Computed values

* GeSe(001)/Bi₂TeO₆(010) stack: r2SCAN+rVV10 with HSE06 band edges valence band offset (GeSe relative to Bi₂TeO₆) 2.31 eV, conduction band offset (GeSe relative to Bi₂TeO₆) 0.68 eV
* F-43m CdS(110) on P-4m2 AlInAs2(100) [zincblende (110)]: HSE06 hybrid DFT (remark: not checked against measurements) valence band offset (CdS relative to AlInAs₂) -1.40 eV, conduction band offset (CdS relative to AlInAs₂) -0.71 eV
* monoclinic Ga₂O₃(100)/RbAu(110) stack: r2SCAN+rVV10 with HSE06 band edges valence band offset (Ga₂O₃ relative to RbAu) -3.53 eV, conduction band offset (Ga₂O₃ relative to RbAu) 0.46 eV
* F-43m CdS(110) on P-4m2 InGaAs2(100) [zincblende (110)]: HSE06 hybrid DFT (remark: not checked against measurements) valence band offset (CdS relative to InGaAs₂) -1.42 eV, conduction band offset (CdS relative to InGaAs₂) 0.10 eV
* Ag₂BaSnSe₄(001)/La₂SiO₅(100) stack: r2SCAN+rVV10 with HSE06 band edges valence band offset (Ag₂BaSnSe₄ relative to La₂SiO₅) 2.38 eV, conduction band offset (Ag₂BaSnSe₄ relative to La₂SiO₅) -2.99 eV
* R3c BaB2O4(11-20) on P63/mmc InSe(0001): r2SCAN+rVV10 with HSE06 band edges valence band offset (BaB₂O₄ relative to InSe) -1.07 eV, conduction band offset (BaB₂O₄ relative to InSe) 4.53 eV
* MgSiAs₂(110)/CdSiAs₂(110) stack, lattice match 2: HSE06 hybrid DFT (remark: this method missed its lab check) valence band offset (MgSiAs₂ relative to CdSiAs₂) -0.32 eV, conduction band offset (MgSiAs₂ relative to CdSiAs₂) -0.03 eV
* BeS(111)B/BAs(111)A stack, lattice match 2: r2SCAN+rVV10 (remark: not checked against measurements) valence band offset (BeS relative to BAs) -2.81 eV, conduction band offset (BeS relative to BAs) -0.55 eV
* CaPtO₃(110)/ZnTe(110) stack: r2SCAN+rVV10 with HSE06 band edges valence band offset (CaPtO₃ relative to ZnTe) -0.29 eV, conduction band offset (CaPtO₃ relative to ZnTe) 0.78 eV
* CuAlSe₂(103)/AgGaS₂(103) stack, lattice match 2: HSE06 hybrid DFT (remark: not checked against measurements) valence band offset (CuAlSe₂ relative to AgGaS₂) 0.59 eV, conduction band offset (CuAlSe₂ relative to AgGaS₂) 0.61 eV
* SnWO₄(010)/ZnAl₂O₄(111) stack: r2SCAN+rVV10 with HSE06 band edges valence band offset (SnWO₄ relative to ZnAl₂O₄) 1.78 eV, conduction band offset (SnWO₄ relative to ZnAl₂O₄) -2.48 eV
* ZnSiAs₂(110)/GaAs(110) stack: HSE06 hybrid DFT (remark: not checked against measurements) valence band offset (ZnSiAs₂ relative to GaAs) -0.13 eV, conduction band offset (ZnSiAs₂ relative to GaAs) 0.23 eV